When Zr2Nb3C2N3 (space group Cm) (+3% uniaxial strain along [100]) is calculated with DFT (r2SCAN), the total DOS at the Fermi energy is 0.343 states/eV per atom.
When AuAgSn2 (space group Imm2, No. 44) (on the lattice of AuCuSn2) is calculated with DFT (LDA), the total DOS at the Fermi energy is 0.284 states/eV per atom.